Ni2Si (Pnma), Pt migration by the vacancy mechanism, on Ni's site, paired with a vacancy of Ni, axes b < a < c by r2SCAN meta-GGA (remark: not checked against measurements; activation energies built on it missed their lab check) → E$_{m}$ along [010] 1.44 eV, upper bound on the migration barrier within the (100) plane 1.51 eV, upper limit on the migration energy for diffusion in all three dimensions 1.79 eV, maximum saddle-point energy of the dopant-moving jumps, with the lowest dopant–vacancy pair as zero 1.12 eV
diffusion of the substitutional Ge–Al-vacancy pair along the Σ3 (111)[1$\bar{1}$0] STGB of CsCl-type IrAl by r2SCAN meta-GGA (remark: not checked against measurements) → activation energy for migration along [1$\bar{1}$0] 1.34 eV, activation energy for migration along [11$\bar{2}$] 1.34 eV, migration barrier along the easiest direction, referenced to bulk -1.27 eV, migration barrier in the easiest direction minus the bulk's, plus the segregation energy -0.76 eV
NbN (P$\bar{6}$m2), vacancy-mediated Bi diffusion, on the Nb sublattice, in a pair with one Nb vacancy by RPBE on r2SCAN geometries (remark: not checked against measurements; activation energies built on it missed their lab check) → E$_{m}$ in the (001) plane 3.00 eV, upper limit on the migration energy for diffusion in all three dimensions 3.32 eV, maximum saddle-point energy of the dopant-moving jumps, with the lowest dopant–vacancy pair as zero 1.67 eV
NiAl (Pm$\bar{3}$m), vacancy-mediated Bi diffusion, on the Al sublattice, in a pair with one Al vacancy by RPBE on r2SCAN geometries (remark: not checked against measurements; an upper bound; activation energies built on it missed their lab check) → migration energy for three-dimensional diffusion 2.19 eV, maximum saddle-point energy of the dopant-moving jumps, with the lowest dopant–vacancy pair as zero 0.99 eV
CuAu-I ordered InGaAs$_{2}$, migration of the Pt interstitial, an ordered alloy, path: the lowest for long-range travel, charge 0 by HSE06 hybrid DFT (remark: not checked against measurements) → migration energy 0.66 eV
RuTi (Pm-3m), K migration by the vacancy mechanism, on Ti's site, paired with a vacancy of Ti by r2SCAN meta-GGA (remark: not checked against measurements; an upper bound; activation energies built on it missed their lab check) → migration energy for three-dimensional diffusion 2.74 eV, maximum saddle-point energy of the dopant-moving jumps, with the lowest dopant–vacancy pair as zero 0.66 eV
MoP (P-6m2), Ti migration by the vacancy mechanism, on Mo's site, paired with a vacancy of Mo by RPBE on r2SCAN geometries (remark: not checked against measurements; a structure wasn't relaxed in its final electronic state; a saddle isn't fully relaxed; activation energies built on it missed their lab check) → E$_{m}$ in the (001) plane 3.83 eV, upper limit on the migration energy for diffusion in all three dimensions 5.06 eV, maximum saddle-point energy of the dopant-moving jumps, with the lowest dopant–vacancy pair as zero 2.77 eV
TiSi$_{2}$ (Fddd), migration of the Be interstitial, lattice constants ordered as a < b < c by RPBE on r2SCAN geometries (remark: not checked against measurements) → E$_{m}$ along [110] 1.33 eV, migration energy for three-dimensional diffusion 1.54 eV, formation energy of the highest transition state for Be migration, referenced to bulk Be 2.24 eV
Ti$_{2}$N (P4$_{2}$/mnm), vacancy-mediated vanadium diffusion, on the Ti sublattice, in a pair with one Ti vacancy by PBEsol on r2SCAN geometries (remark: not checked against measurements; activation energies built on it missed their lab check) → migration energy for three-dimensional diffusion 2.90 eV, maximum saddle-point energy of the dopant-moving jumps, with the lowest dopant–vacancy pair as zero 2.90 eV
diffusion of the interstitial B along the coincidence interface of RuAl(110) with Ti-terminated TiN(111), 13:21 lattice match, 11.3° rotation, strains of 1.7% and -1.2% in TiN by RPBE (remark: the same calculation in r2SCAN missed its lab check; an idealized interface) → activation energy for migration along [001] 1.84 eV, activation energy for migration along [1$\bar{1}$0] 1.84 eV, migration barrier along the easiest direction, referenced to bulk 0.55 eV, migration barrier in the easiest direction minus the bulk's, plus the segregation energy -0.44 eV
diffusion of the interstitial B along the Σ5 (210)[001] symmetric tilt grain boundary in CsCl-type RuAl by RPBE (remark: not checked against measurements) → activation energy for migration along [001] 0.72 eV, activation energy for migration along [1$\bar{2}$0] 2.45 eV, migration barrier along the easiest direction, referenced to bulk -0.57 eV, migration barrier in the easiest direction minus the bulk's, plus the segregation energy -1.71 eV
theta-Al2O3 (C2/m), Ca migration by the interstitial mechanism, path: the lowest for long-range travel along one line, charge +2 by HSE06 hybrid DFT (remark: not checked against measurements) → migration energy 0.84 eV, activation volume for migration (positive when the barrier increases with pressure) 3.3 Å³, dE_m/dε for in-plane biaxial strain, (001) plane (ε > 0 in tension) -177 meV/%, strain coefficient of the migration energy under uniaxial tension along [100] -138 meV/%
diffusion of the interstitial C along the coincidence interface of tetragonal MoSi2(110) with Ta-terminated WC-type TaN(0001), 4:9 lattice match, 0.1° rotation, strains of 2.8% and 2.5% in TaN by GGA-PBEsol (remark: the same calculation in r2SCAN missed its lab check; an idealized interface) → activation energy for migration along [$\bar{1}$11] 1.91 eV, migration energy barrier for the in-plane direction perpendicular to [$\bar{1}$11] 2.10 eV, migration barrier along the easiest direction, referenced to bulk 1.51 eV, migration barrier in the easiest direction minus the bulk's, plus the segregation energy -2.43 eV
V2N (P-31m), Sb migration by the vacancy mechanism, on V's site, paired with a vacancy of V by RPBE on r2SCAN geometries (remark: not checked against measurements; activation energies built on it missed their lab check) → E$_{m}$ along [001] 3.98 eV, upper limit on the migration energy for diffusion in all three dimensions 4.07 eV, maximum saddle-point energy of the dopant-moving jumps, with the lowest dopant–vacancy pair as zero 3.98 eV
Ti$_{2}$AlN (P6$_{3}$/mmc), migration of the Zn interstitial by optB86b-vdW on r2SCAN geometries (remark: not checked against measurements) → E$_{m}$ in the (001) plane 0.34 eV, upper limit on the migration energy for diffusion in all three dimensions 6.64 eV, formation energy of the highest transition state for Zn migration, referenced to bulk Zn 1.94 eV
NbSi2 (P6222), La migration by the vacancy mechanism, on Si's site, paired with a vacancy of Si by PBEsol on r2SCAN geometries (remark: not checked against measurements; activation energies built on it missed their lab check) → E$_{m}$ along [001] 2.45 eV, upper limit on the migration energy for diffusion in all three dimensions 3.10 eV, maximum saddle-point energy of the dopant-moving jumps, with the lowest dopant–vacancy pair as zero 2.45 eV
diffusion of the pair of substitutional S and a vacancy on Si sites along the coherent interface of C54 TiSi2(001) with O-terminated α-quartz SiO2(0001), matched at 1:1 surface cells, rotated by 0.1°, SiO2 strained by -2.9% and -3.4%, with a the shortest axis and c the longest by r2SCAN meta-GGA (remark: this method missed its lab check; an idealized interface; may depend on the cell's width) → activation energy for migration along [110] 2.26 eV, migration energy barrier for the in-plane direction perpendicular to [110] 2.26 eV, migration barrier along the easiest direction, referenced to bulk 1.37 eV, migration barrier in the easiest direction minus the bulk's, plus the segregation energy -1.45 eV
Ru2Al3 (I4/mmm), Ta migration by the vacancy mechanism, on Al's site, paired with a vacancy of Al by r2SCAN meta-GGA (remark: not checked against measurements; a lower, disordered structure isn't counted; activation energies built on it missed their lab check) → E$_{m}$ in the (001) plane 1.53 eV, upper limit on the migration energy for diffusion in all three dimensions 4.11 eV, maximum saddle-point energy of the dopant-moving jumps, with the lowest dopant–vacancy pair as zero 1.53 eV
Ni2Al3 (P-3m1), Ta migration by the vacancy mechanism, on Ni's site, paired with a vacancy of Ni by PBEsol on r2SCAN geometries (remark: not checked against measurements; an upper bound; activation energies built on it missed their lab check) → E$_{m}$ in the (001) plane 2.28 eV, maximum saddle-point energy of the dopant-moving jumps, with the lowest dopant–vacancy pair as zero 2.17 eV
diffusion of the Ti vacancy along the Σ11 (113)[1-10] symmetric tilt grain boundary in rock-salt TiN by r2SCAN meta-GGA (remark: not checked against measurements) → activation energy for migration along [33$\bar{2}$] 2.51 eV
diffusion of the interstitial N along the coincidence interface of Al3Sc(111) with O-terminated α-quartz SiO2(0001), matched at 3:4 surface cells, rotated by 30°, SiO2 strained by 1.7% and 1.7% by RPBE (remark: the same calculation in r2SCAN missed its lab check; an idealized interface; a lower structure may exist) → activation energy for migration along [10$\bar{1}$] 1.58 eV, activation energy for migration along [$\bar{1}$2$\bar{1}$] 1.58 eV, migration barrier along the easiest direction, referenced to bulk 0.67 eV, migration barrier in the easiest direction minus the bulk's, plus the segregation energy -1.02 eV
diffusion of the pair of substitutional W and a vacancy on Al sites in bulk CsCl-type RhAl by GGA-PBEsol (remark: not checked against measurements; not relaxed in its magnetic state) → E$_{m}$ 3.69 eV
Ta2AlC (P63/mmc), Au migration by the interstitial mechanism by optB86b-vdW on r2SCAN geometries (remark: not checked against measurements) → E$_{m}$ in the (001) plane 0.35 eV, upper limit on the migration energy for diffusion in all three dimensions 11.31 eV, formation energy of the highest transition state for Au migration, referenced to bulk Au 1.62 eV
fcc Au, vacancy-mediated Mo diffusion on the Au sublattice, path: the lowest for long-range travel by GGA-PBEsol → migration energy 1.56 eV